Relaxed structures from a DFT study of atomic B adsorbed on Ir(100)

They can include metastable forms and reference structures, such as a clean host or a free molecule. Learned potentials proposed many of the starting structures, and made any amorphous part.

A slab (BIr80), relaxed in rev-vdW-DF2 with the first 48 atoms held:
81
Lattice="10.9144 0 0 0 10.9144 0 0 0 22.5" pbc="T T F"
Ir 0 0 6
Ir 2.729 0 6
Ir 5.457 0 6
Ir 8.186 0 6
Ir 0 2.729 6
Ir 2.729 2.729 6
Ir 5.457 2.729 6
Ir 8.186 2.729 6
Ir 0 5.457 6
Ir 2.729 5.457 6
Ir 5.457 5.457 6
Ir 8.186 5.457 6
Ir 0 8.186 6
Ir 2.729 8.186 6
Ir 5.457 8.186 6
Ir 8.186 8.186 6
Ir 1.364 1.364 7.929
Ir 4.093 1.364 7.929
Ir 6.822 1.364 7.929
Ir 9.55 1.364 7.929
Ir 1.364 4.093 7.929
Ir 4.093 4.093 7.929
Ir 6.822 4.093 7.929
Ir 9.55 4.093 7.929
Ir 1.364 6.822 7.929
Ir 4.093 6.822 7.929
Ir 6.822 6.822 7.929
Ir 9.55 6.822 7.929
Ir 1.364 9.55 7.929
Ir 4.093 9.55 7.929
Ir 6.822 9.55 7.929
Ir 9.55 9.55 7.929
Ir 0 0 9.859
Ir 2.729 0 9.859
Ir 5.457 0 9.859
Ir 8.186 0 9.859
Ir 0 2.729 9.859
Ir 2.729 2.729 9.859
Ir 5.457 2.729 9.859
Ir 8.186 2.729 9.859
Ir 0 5.457 9.859
Ir 2.729 5.457 9.859
Ir 5.457 5.457 9.859
Ir 8.186 5.457 9.859
Ir 0 8.186 9.859
Ir 2.729 8.186 9.859
Ir 5.457 8.186 9.859
Ir 8.186 8.186 9.859
Ir 1.358 1.371 11.803
Ir 4.093 1.368 11.819
Ir 6.828 1.371 11.803
Ir 9.55 1.361 11.821
Ir 1.368 4.093 11.821
Ir 4.093 4.093 11.824
Ir 6.818 4.093 11.821
Ir 9.55 4.093 11.814
Ir 1.358 6.815 11.803
Ir 4.093 6.818 11.819
Ir 6.828 6.815 11.803
Ir 9.55 6.825 11.821
Ir 4.093 9.55 11.799
Ir 1.361 9.55 11.819
Ir 6.825 9.55 11.819
Ir 9.55 9.55 11.825
Ir 0.001 0.003 13.638
Ir 8.185 0.003 13.638
Ir -0.001 2.73 13.638
Ir 2.726 2.728 13.638
Ir 5.46 2.728 13.638
Ir 8.187 2.729 13.638
Ir -0.001 5.456 13.638
Ir 2.726 5.457 13.638
Ir 5.46 5.458 13.638
Ir 8.187 5.456 13.638
Ir 0 8.183 13.638
Ir 8.185 8.183 13.638
Ir 2.698 0.031 13.71
Ir 5.488 0.031 13.711
Ir 2.698 8.154 13.711
Ir 5.488 8.154 13.71
B 4.093 9.55 14.421
